Computed values

Compound	Symmetry	Theory	Calculated bandgap [eV]
ScPtP	#216	HSE06 hybrid DFT	0.68